[GW (G0W0 from PBE)] dihydrogen monoxide in #102, uniaxial ε_[001] = +3.6%, ε⊥ = 0: calculated band gap = 8.90 eV; vs expt.: unstrained H2O (ice, P63/mmc): optical gap 7.4 eV (ultraviolet absorption edge)